Calculated properties

- a-SiO2 (4.1 OH/nm²), reaction O-H* + Hf(OiPr)4 → O-Hf(OiPr)3* + iPrOH (Hf(OiPr)4 = tetraisopropoxohafnium) at a full inhibitor layer of acetic acid (bound by AcOH + OH* → C2H3O2* + H2O; 3.4 per nm²), less one molecule per cell,, in-plane cell area 1.45 nm², pressure of the gas 10 Pa: transition-state theory on optB88-vdW//r2SCAN+rVV10 (remark: not checked against measurements; an unconfirmed saddle; one patch of a glass that a learned potential made; the separated products may be too high; the slab has a lower form; with estimated vibrations) log10 of the net rate per site in s⁻¹, ignoring competing reactions (150 °C) 4.1, log10 of the net rate per site in s⁻¹, ignoring competing reactions (250 °C) 4.1, log10 of the net rate per site in s⁻¹, ignoring competing reactions (350 °C) 4.0